Simulation summary

We ran r2SCAN on Al at the (11-23)[1-100] symmetric tilt grain boundary of hcp Ru (one Ru atom replaced by solute per 0.83 nm² of GB, 3.1 Å from the boundary plane) (remark: this method missed its lab check) and found that its segregation energy ΔE_seg from a bulk Ru substitutional site (negative if bound) is -0.23 eV.